Simulation summary

- hexagonal ZrWC2 (space group P-6m2, no. 187), (0001) in-plane biaxial strain of +1.2%: DFT-LDA density of electronic states g(E) within roughly 0.2 eV on either side of the Fermi level 0.644 states/eV per atom, Fermi velocity averaged over the Fermi surface 3.003 10⁵ m/s
- tetragonal SnGeO4 (space group I4_1md, no. 109): DFT (PBEsol) (remark: doubtful) mean electronic dielectric constant ε_∞ 4.630, static refractive index n(0) averaged over directions 2.152
- HfSSe, sheet: DFT-LDA (remark: without LO-TO splitting) maximum zone-center phonon frequency (no LO-TO splitting) 314 cm-1
- Au3Cu (space group Pm-3m), +2% uniaxial strain along [001]: r2SCAN meta-GGA (remark: without LO-TO splitting) maximum zone-center phonon frequency (no LO-TO splitting) 158 cm-1
- CrB-type yttrium monosilicide: MS2 density of electronic states g(E) within roughly 0.2 eV on either side of the Fermi level 0.498 states/eV per atom, Fermi velocity averaged over the Fermi surface 4.607 10⁵ m/s
- orthorhombic Sn2GeSi7 (space group Imm2, no. 44): MS2 (remark: doubtful: the gap is so narrow that the bands may be inverted) m_h* (harmonic average over directions) 0.223 m_e
- monoclinic Ga6AlAs6Sb (space group Cm, no. 8): PET-OMat-S (machine-learned potential) lowest q = 0 optical phonon frequency ν_opt (minus sign if imaginary) 56.01 cm-1
- trigonal WZrSTe3 (space group P3m1, no. 156): DFT (PBE) density of electronic states g(E) within roughly 0.2 eV on either side of the Fermi level 0.434 states/eV per atom
- tetragonal Ru4Pt2NiAl7 (space group P4mm, no. 99), at p = 8 GPa: DFT-LDA density of electronic states g(E) within roughly 0.4 eV on either side of the Fermi level 0.428 states/eV per atom
- trigonal NaGaSSe (space group P3m1, no. 156), constrained to the InGaSSe lattice: vdW-DF-cx density of electronic states g(E) within roughly 0.2 eV on either side of the Fermi level 0.618 states/eV per atom
- monoclinic HfPtS2Se2 (space group P2/m, no. 10): PBE+D3(BJ) lowest q = 0 optical phonon frequency ν_opt (minus sign if imaginary) -90.30 cm-1
- Pb3ZrTi2O9 (space group P4mm), +2.4% biaxial strain in the (100) plane, other dimensions held: DFT (PBE) CBM effective mass 1.07 m_e
- orthorhombic LiBiSCl2 (space group Cmcm, no. 63): DFT-LDA CBM effective mass 0.41 m_e
- tetragonal Ca2WTeO8 (space group I-4, no. 82), -3% biaxial strain parallel to (100), zero out-of-plane strain: r2SCAN meta-GGA (remark: doubtful) strain energy 16.74 meV atom⁻¹
- MgGaB2C2 (space group Pmm2): PET-OMat-S (machine-learned potential) formation enthalpy 0.24 eV/atom
- Mg7SeTe6 (space group R-3m), +1.2% biaxial strain in the (0001) plane: PET-OMat-S+D3(BJ) (machine-learned potential) volume 25.0 Å³ per atom
- SnSSe, 2D slab: DFT (PBE) mean in-plane stiffness (2D Young's modulus) 59.64 N/m
- CdZnS2 (space group P-4m2): WC computed band gap 1.20 eV
- trigonal TaW3Mo2N6 (space group P3m1, no. 156), (0001) in-plane biaxial strain of +0.8%: SCAN density of electronic states g(E) within roughly 0.4 eV on either side of the Fermi level 0.492 states/eV per atom
- monoclinic NbW3CN3 (space group Cm, no. 8), (001) in-plane biaxial strain of -1.5%: DFT (PBE) volume 10.3 Å³ per atom
- monoclinic In2GeHfO7 (space group Cm, no. 8), (001) in-plane biaxial strain of -3%: DFT (PBEsol) longest Ge–X distance (X = first-shell neighbor) 1.785 angstrom, relative change in the (001) interplanar spacing 3.269 %
- AlSc6InN8 (space group C2/m): DFT (PBEsol) formation enthalpy -1.66 eV/atom
- orthorhombic gallium niobate (space group Cmmm, no. 65): DFT (PBE) computed min. direct gap 1.590 eV
- C (space group Fd-3m), +3% uniaxial strain along [001]: DFT (PBE) lowest q = 0 optical phonon frequency ν_opt (minus sign if imaginary) 1243 cm-1, mean electronic dielectric constant ε_∞ 5.907, static refractive index n(0) averaged over directions 2.430, optical birefringence (extraordinary minus ordinary) 0.078 [experimental value: unstrained C (diamond, Fd-3m): electronic permittivity 5.7 (from n squared), refractive index 2.42 (visible light); unstrained C (graphite, P63/mmc): size of the birefringence 0.5 (single crystal)]